DFT results

Compound; Symmetry; Case; observed; Theory; Remark; Result
Cd₃STe₂; Imm2, #44; biaxial ε∥ = -1%, (001) plane; -; PBEsol; without LO-TO splitting; top zone-centre optical mode 267 cm^-1
RhFr₂F₅; P4/mmm, #123; biaxial ε∥ = -2%, (001) plane; -; r2SCAN-L; -; net magnetization 0.0 μB per atom
RbSrBiBr6; P312; -; -; PBEsol; without LO-TO splitting; top zone-centre optical mode 158 cm^-1
Rh₁₀RuFe; C2/m, #12; -; -; PBEsol+DMFT; not the ground state; "largest screened d-shell local moment in the paramagnetic phase 2.517 μ_B; largest instantaneous d-electron local moment 2.811 μ_B"
In₃ZrHfMg; I4/mmm, #139; -; -; r2SCAN+D3(BJ)-ATM; -; average volume per atom 22 Å³ per atom
TiGeO₄; I4̄m2, #119; -; -; DD-RSH-CAM; -; calculated minimum vertical band gap 5.632 eV
BeKAs; P6̄m2, #187; -; -; LDA; -; average electron effective mass 0.47 m0
Sr2BiSbO6; R-3; -; -; PBEsol; -; average electron effective mass 0.49 m0
NiRuHfSi₂; I4̄m2, #119; -; -; PBEsol; -; DOS near EF (about ±0.2 eV) 0.454 states/eV per atom
La2PtS; R-3m; -; -; r2SCAN; without LO-TO splitting; top zone-centre optical mode 211 cm^-1
CuIr₂Ta; I4/mmm, #139; -; -; HSE06; -; Debye temperature (elastic) 339.6 K
Cd₂HgMgTe₄; Cm, #8; -; -; HSE06; -; calculated band gap 1.3 eV
AuTa; Cmme, #67; external pressure of 5 GPa; -; r2SCAN; -; softest optical mode frequency at q = 0 (negative if unstable) 45.43 cm^-1
LuAlCO; P63mc; on the lattice of ScAlCO; -; HSE06; -; calculated minimum vertical band gap 3.351 eV
Al₂LaYSi₂; P3̄m1, #164; -; -; PBEsol; -; "bulk resistivity × MFP, c direction 45.01 10⁻¹⁶ Ω m²; Hill-averaged Poisson ratio 0.214; longitudinal wave velocity of the polycrystalline aggregate 6.090 km s⁻¹; transverse acoustic velocity vT in polycrystalline form 3.675 km s⁻¹; Debye temperature (elastic) 439.1 K"
rock-salt YN; Fm3̄m, #225; biaxial ε∥ = +0.5%, (001) plane; -; PET-OMAD-S (machine-learned potential); -; "strain energy 0.795 meV/atom; mean in-plane stress σ∥ (positive = tensile) 1.773 GPa"
Ti2Sn3S7Se3; P3m1; -; -; SCAN+rVV10; -; calculated band gap 0.4 eV
MgHgTe2; Pmn21; at 3 GPa; -; PET-MAD-S 1.6 (machine-learned potential); -; softest optical mode frequency at q = 0 (negative if unstable) 16.14 cm^-1
MgCaSrSe₃; C2/c, #15; -; -; r2SCAN+D3(BJ)-ATM; -; "reciprocal of the direction-averaged inverse hole effective mass 0.448 m0; maximum zone-centre phonon frequency ω_max of the modelled cell 253.3 cm^-1"
Nb2CuCS2; P3m1; -; -; PBEsol+DMFT; -; "largest screened d-shell local moment in the paramagnetic phase 0.090 μ_B; largest instantaneous d-electron local moment 1.674 μ_B; quasiparticle mass enhancement factor m*/mb 1.066"
perovskite SnBaO₃; -; -; band gap = 3.1 eV (perovskite); GW (G₀W₀@r2SCAN); -; calculated band gap 2.8 eV
Na2ScBO4; I-4; -; -; SevenNet-0 (machine-learned potential); -; bulk modulus K 78 GPa
Al₂Mg₂Se₃Te₂; P3̄m1, #164; -; -; PET-OMAD-S+D3(BJ) (machine-learned potential); -; average volume per atom 24 Å³ per atom
Ti3Ru4Cu; Pmmm; -; -; PBEsol; -; Debye temperature (elastic) 444.1 K